DFT results

1. Ta7CrFe8Sb8 in F-43m: r²SCAN largest site-resolved magnetic moment 2.93 μB, saturation magnetisation μ_0M_s 0.03 T, absolute spin polarisation at the Fermi level 100 %, energy gain of the FM state over the most stable alternative spin configuration 5 meV per magnetic atom
2. nickel(IV) oxide in Pnnm, orthorhombic: r2SCAN+U+rVV10 largest site-resolved magnetic moment 0.77 μB, saturation magnetisation μ_0M_s 0.00 T, absolute spin polarisation at the Fermi level 100 %, energy gain of the FM state over the most stable alternative spin configuration 50 meV per magnetic atom
3. MnCmO3 in Pnma: r²SCAN largest site-resolved magnetic moment 6.38 μB, saturation magnetisation μ_0M_s 0.59 T, energy gain of the FM state over the most stable alternative spin configuration -40 meV per magnetic atom
4. Ti6W3Hg in R3m, rhombohedral: r2SCAN+rVV10 (remark: the magnetic order is undecided) largest site-resolved magnetic moment 0.55 μB, saturation magnetisation μ_0M_s 0.00 T, absolute spin polarisation at the Fermi level 0.00 %, energy gain of the FM state over the most stable alternative spin configuration -3 meV per magnetic atom
5. La2Ag2NiO4 in P4/mmm, tetragonal: r²SCAN largest site-resolved magnetic moment 1.20 μB, saturation magnetisation μ_0M_s 0.00 T, absolute spin polarisation at the Fermi level 0.00 %, energy gain of the FM state over the most stable alternative spin configuration -27 meV per magnetic atom
6. MnTiVO4 in P4122: r2SCAN+U largest site-resolved magnetic moment 4.02 μB, saturation magnetisation μ_0M_s 0.00 T, energy gain of the FM state over the most stable alternative spin configuration -80 meV per magnetic atom
7. Mo2Si2O7 in P-31m, trigonal: r2SCAN+U largest site-resolved magnetic moment 1.63 μB, saturation magnetisation μ_0M_s 0.00 T, energy gain of the FM state over the most stable alternative spin configuration -547 meV per magnetic atom
8. MnZr2Cl6 in P-3m1, trigonal: r2SCAN+U+rVV10 largest site-resolved magnetic moment 4.43 μB, saturation magnetisation μ_0M_s 0.00 T, energy gain of the FM state over the most stable alternative spin configuration -12 meV per magnetic atom
9. CuFeTeSe in Pmm2: r²SCAN largest site-resolved magnetic moment 3.38 μB, saturation magnetisation μ_0M_s 0.00 T, energy gain of the FM state over the most stable alternative spin configuration -333 meV per magnetic atom